[r²SCAN+rVV10] aminated m-HfO2(001) with 3.8 bridging NH2/nm² and 3.8 bridging OH/nm², reaction O-H* + Hf(NMe2)4 → O-Hf(NMe2)3* + HNMe2 (Hf(NMe2)4 = tetrakis(dimethylamido)hafnium), A = 1.06 nm² per cell (remark: not checked against measurements; the slab has a lower form): ΔE_rxn (separated reactants → adsorbed products) = -1.47 eV, ΔE_rxn (separated reactants → separated products) = -1.20 eV, overall energy change from isolated reactants to isolated products (with annealing of the surface) = -2.01 eV, by-product desorption energy = 0.28 eV